HSE06 with independent particles, at 1550 nm gives zinc-blende InP (space group F-43m) (wavelength: 1550) a n at 1550 nm (HSE06, for ħω < direct E_g) of 2.94 and a Δn at 1550 nm (HSE06 bands, for hν < direct E_g) of 0.000.